First-principles data

rearranged form of α-cristobalite SiO2(101) with NH2, recoil ejection of O from the surface, O sitting 2.29 Å below the top atom, 2-fold coordinated to substrate Si, one run after a 12.33 eV kick straight out along the normal, lateral cell area 1.63 nm², 0 K
functional: r2SCAN molecular dynamics
max. O restoring force: 7.43 eV/Å
upward displacement of the O atom at maximum force: 0.98 Å
ejection angle from the surface normal as the O clears the surface: 18 deg
kinetic energy of the outgoing oxygen atom transverse to the surface normal as it comes free: 0.12 eV
kinetic energy Ek of the slab as the oxygen atom comes free of the surface: 1.91 eV
maximum atomic displacement in the slab as the O atom clears the surface: 0.89 Å